Simulation summary

- Fe2PoCl8 in C2/m: r²SCAN+U+rVV10 computed direct gap E_g^dir 2.09 eV, computed energy gap including spin-orbit interaction 1.11 eV
- Al5CuNiBa in Imm2: r²SCAN elastic constant C11 159 GPa, elastic constant C12 52.0 GPa, elastic constant C13 28.9 GPa, elastic constant C22 162 GPa, elastic constant C23 40.8 GPa, elastic constant C33 124 GPa
- Y6ScIn5 in Immm: r²SCAN yttrium 4d density of states at the Fermi energy per eV per yttrium atom 0.77, scandium 3d density of states at the Fermi energy per eV per scandium atom 0.92, indium 5s density of states at the Fermi energy per eV per indium atom 0.022, indium 5p density of states at the Fermi energy per eV per indium atom 0.25
- Pb3K2Br8 in C2/m: r²SCAN shifted to the HSE06 gap + SOC refractive index for 589 nm light polarised at an angle of 9° to the a-axis 2.06, refractive index at 589 nm for light polarized nearly perpendicular to the ab plane 2.07, refractive index along the b axis at 589 nm 2.09